Computed values

C13H9Cl2N5O2S (space group P-1); r²SCAN+rVV10; minimum carbon–chlorine bond distance d_min 1.72 Å
ScRu2SiC (space group Cmcm); r2SCAN meta-GGA; minimum ruthenium–carbon bond distance d_min 1.84 Å; minimum ruthenium–silicon bond distance d_min 2.41 Å; minimum scandium–carbon bond distance d_min 2.56 Å
Cu3PS4 (copper(I) tetrathiophosphate) (space group P-43m); r2SCAN meta-GGA; minimum phosphorus–sulfur bond distance d_min 2.10 Å; minimum copper–sulfur bond distance d_min 2.28 Å
Co3Cu (space group R-3m); r2SCAN meta-GGA; Co–Co nearest-neighbor distance 2.47 Å; Cu–Cu nearest-neighbor distance 2.48 Å